Simulation summary

With PBEsol on r2SCAN geometries, we obtain for an Ir atom dissolved interstitially in amorphous In2O3 (Fermi energy at midgap) (remark: not checked against measurements; a learned potential made the glass; no lower charge was tried; the cell was lower at charge 0, +1, +2 and +3, which isn't counted) a stable charge state q of -1 e. Calculations on an extra Mn atom in fluorosilicate glass (SiOF) with 7% F (Fermi level at mid-gap) with r2SCAN+rVV10 on r2SCAN geometries (remark: not checked against measurements; the glass is a bond-switching model; no lower charge was tried) yield a stable charge state q of 1 e. Calculations on an Mo atom dissolved interstitially in amorphous TeO2 (Fermi energy at midgap) with r2SCAN+rVV10 on r2SCAN geometries (remark: not checked against measurements; a learned potential made the glass; no lower charge was tried) yield a stable charge state q of 0.00 e. Calculations on F substituting for C at the Si-core vacancy-type Frank partial dislocation in SiC (P63mc) (4H polytype, b = 1/4[0001], u = ⟨11-20⟩, stacking-fault plane (0001), lowest-energy core model found, linear defect density 1 per 12.3 Å) with HSE06 on r2SCAN geometries (remark: not checked against measurements) yield a stable q (core site, E_F − E_V = E_g/2) of 0.00 e, a most stable charge state in the bulk with the Fermi level at mid-gap of 1 e, a charge transition level ε(+1/0) at the dislocation core, relative to the bulk VBM of 1.55 eV, a charge transition level ε(0/-1) at the dislocation core, relative to the bulk VBM of 2.11 eV, an ε(+3/+1) − E_VBM in the bulk of 1.12 eV and an ε(+1/0) − E_VBM in the bulk of 2.88 eV. With r2SCAN, we obtain for silver interstitial in methylated silica glass (SiCOH) with two methyls per three silicon atoms (Fermi energy at midgap) (remark: not checked against measurements; the glass is a bond-switching model) a stable charge state q of 1 e. Calculations on an extra Ni atom in borophosphosilicate glass with three B and two P to 14 Si (Fermi level at mid-gap) with r2SCAN+rVV10 on r2SCAN geometries (remark: not checked against measurements; the glass is a bond-switching model) yield a stable charge state q of 1 e. With HSE06 on r2SCAN geometries, we obtain for the Zn vacancy at the Se core of the 30° Shockley partial in ZnSe (F-43m) (Burgers vector 1/6⟨112⟩, line along ⟨110⟩, glide plane (111), lowest core structure found, one defect per 16.0 Å of line) (remark: not checked against measurements) a stable q (core site, E_F − E_V = E_g/2) of 0.00 e, a most stable charge state in the bulk with the Fermi level at mid-gap of -2 e, a charge transition level ε(0/-2) at the dislocation core, relative to the bulk VBM of 1.85 eV, an ε(+1/0) − E_VBM in the bulk of 0.02 eV, an ε(0/-1) − E_VBM in the bulk of 0.30 eV and an ε(-1/-2) − E_VBM in the bulk of 0.59 eV. Calculations on substitutional C on the Al site at a pure-screw threading dislocation (b = c) in AlN (P63mc) (Burgers vector b = [0001], ξ ∥ [0001], most stable core structure found, defect spacing of 10.0 Å along the dislocation line) with HSE06 on r2SCAN geometries (remark: not checked against measurements) yield a stable q (core site, E_F − E_V = E_g/2) of 1 e, a most stable charge state in the bulk with the Fermi level at mid-gap of 1 e, a charge transition level ε(+1/-1) at the dislocation core, relative to the bulk VBM of 3.32 eV, an ε(+1/0) − E_VBM in the bulk of 3.95 eV and an ε(0/-1) − E_VBM in the bulk of 3.99 eV.